Calculated properties

- SiC (#216), phosphorus on the carbon sublattice at the C-core Lomer dislocation, Burgers vector 1/2⟨110⟩, line along ⟨110⟩, glide plane (001), core structure: 5/7 ring, one defect per 12.3 Å of line: r2SCAN (remark: this method missed its lab check in Si; the crystal between the cell's cores is strongly sheared) defect–dislocation binding energy for q = +1, positive for attraction 1.39 eV
- Nb (#229), Nb-site Cu impurity at the edge dislocation (b = 1/2⟨111⟩), b = 1/2⟨111⟩, line direction ⟨112⟩, slip plane (110), defect spacing of 8.0 Å along the line: RPBE on PBEsol geometries (remark: the same calculation in r2SCAN missed its lab check in other metals) dislocation binding energy E_b (E_b > 0 means attraction) 0.52 eV
- GaSb (#216), Ga-site Be at the 90° Sb-core Shockley partial, Burgers vector 1/6⟨112⟩, line along ⟨110⟩, glide plane (111), core structure: glide set, with the double-period reconstruction, one defect per 17.3 Å of line: HSE06 on r²SCAN geometries (remark: the same calculation in r2SCAN missed its lab check in Si; includes the potential of a charged line, which depends on the cell; an electronic state is unsure) binding energy to the dislocation (positive = attractive) at a Fermi level 0.1 eV above the VBM 0.33 eV, binding energy to the dislocation (positive = attractive) at a Fermi level 0.58 eV above the VBM 0.33 eV
- GaP (F-43m), Si on P's site at the Ga core of the 90° Shockley partial, Burgers vector 1/6⟨112⟩, line along ⟨110⟩, glide plane (111), core structure: glide set, with the double-period reconstruction, one defect per 15.4 Å of line: r2SCAN (remark: this method missed its lab check in Si; only the best place tried, as it's hardly bound or is repelled; includes the potential of a charged line, which depends on the cell) binding energy to the dislocation (positive = attractive) for a mid-gap Fermi level, charge state +1 at the core and -1 in the bulk 0.02 eV
- C (#227), substitutional Co on the C site at the 30° Shockley partial dislocation, Burgers vector 1/6⟨112⟩, line along ⟨110⟩, glide plane (111), core structure: glide set, with its core atoms paired along the line, one defect per 10.1 Å of line: HSE06 on r²SCAN geometries (remark: the same calculation in r2SCAN missed its lab check in Si) binding energy to the dislocation (positive = attractive) for a mid-gap Fermi level, charge state -1 at the core and 0 in the bulk 2.68 eV, defect–dislocation binding energy for q = +1, positive for attraction 1.51 eV, defect–dislocation binding energy for q = 0, positive for attraction 2.53 eV, defect–dislocation binding energy for q = -1, positive for attraction 3.30 eV, defect–dislocation binding energy for q = -2, positive for attraction 3.08 eV
- Cu (#225), interstitial He at the 60° dislocation with Burgers vector b = 1/2⟨110⟩, b = 1/2⟨110⟩, line direction ⟨110⟩, slip plane (111), defect spacing of 7.6 Å along the line: r²SCAN on PBEsol geometries (remark: this method missed its lab check) dislocation binding energy E_b (E_b > 0 means attraction) 0.91 eV
- Si (#227), interstitial Fe at the Frank partial of vacancy type, Burgers vector 1/3⟨111⟩, line along ⟨110⟩, fault plane (111), core structure: 5/7 ring, with every atom fourfold, one defect per 15.4 Å of line: r2SCAN (remark: this method missed its lab check) defect–dislocation binding energy for q = +1, positive for attraction 0.46 eV, defect–dislocation binding energy for q = 0, positive for attraction 0.59 eV
- Mo (Im-3m), Fe on Mo's site at the ⟨100⟩ edge dislocation, Burgers vector ⟨100⟩, line along ⟨011⟩, glide plane (011), one defect per 8.9 Å of line: RPBE on PBEsol geometries (remark: the same calculation in r2SCAN missed its lab check in other metals) dislocation binding energy E_b (E_b > 0 means attraction) 1.34 eV
- InP (#216), Cu interstitial at the In-core Lomer dislocation, Burgers vector 1/2⟨110⟩, line along ⟨110⟩, glide plane (001), core structure: 5/7 ring, one defect per 16.7 Å of line: dielectric-dependent r²SCAN hybrid on r²SCAN geometries (remark: the same calculation in r2SCAN missed its lab check in Si; includes the potential of a charged line, which depends on the cell; the crystal between the cell's cores is strongly sheared) defect–dislocation binding energy for q = +1, positive for attraction 0.63 eV
- GaN (#186), O substituting for N at an a-type threading edge dislocation (TED), Burgers vector 1/3⟨11-20⟩, line along [0001], glide plane (1-100), core structure: 8 ring, one defect per 10.4 Å of line: HSE06 on r²SCAN geometries (remark: the same calculation in r2SCAN missed its lab check in Si; the clean core has a lower form, which was corrected for) binding energy to the dislocation (positive = attractive) at a Fermi level 0.65 eV above the VBM 1.15 eV, binding energy to the dislocation (positive = attractive) at a Fermi level 2.84 eV above the VBM 2.83 eV
- AlN (#186), Li_i at the core of the mixed threading dislocation with b = 1/3⟨11-23⟩, Burgers vector b = 1/3⟨11-23⟩, ξ ∥ [0001], glide plane (1-100), most stable core structure found, defect spacing of 10.0 Å along the dislocation line: r2SCAN (remark: this method missed its lab check in Si; the core shifts or is rebuilt, so it depends on the defects' spacing; may not be converged with the cell's size) binding energy to the dislocation (positive = attractive) at a Fermi level 0.9 eV above the VBM 1.29 eV, binding energy to the dislocation (positive = attractive) at a Fermi level 3.58 eV above the VBM 4.17 eV